DFT results

Crystal  Symmetry  Method  Interband contribution to ε_2 at 0.5 eV  Interband contribution to ε_2 at 0.75 eV  Interband contribution to ε_2 at 1 eV  Interband contribution to ε_2 at 1.25 eV  Interband contribution to ε_2 at 1.5 eV  Interband contribution to ε_2 at 2 eV
Ca2RhPt2  Immm  r2SCAN  45  36  27  16  15  14